Computed values

[DFT-r2SCAN] Pd₂RuY₃ (P4/mmm) (remark: metallic, and in good metals electrons carry most of the heat): B/G = 2.53, P-wave velocity VP = 4.49 km s⁻¹, transverse acoustic velocity = 2.29 km s⁻¹, Debye-averaged speed of sound = 2.56 km s⁻¹, Debye temperature TD = 278 K, minimum lattice thermal conductivity = 0.67 W/m-K
[r2SCAN+U] NiMn₃P₄O₁₆ (Pm) (remark: metallic, and in good metals electrons carry most of the heat): B/G = 1.17, P-wave velocity VP = 6.13 km s⁻¹, transverse acoustic velocity = 3.87 km s⁻¹, Debye-averaged speed of sound = 4.26 km s⁻¹, Debye temperature TD = 569 K, minimum lattice thermal conductivity = 1.6 W/m-K